Computed values

Formula & Symmetry & System & Method & Highest long-lived on-site d-electron moment in the paramagnetic (PM) phase [Bohr magnetons] & Largest instantaneous d-electron local moment [Bohr magnetons] \\
\hline
cubic Ba4Cu3O6Se & Im-3m & neutral Se-on-Cu antisite (SeCu), 28-atom cell & PBEsol+DMFT & 0.337 & 0.878 \\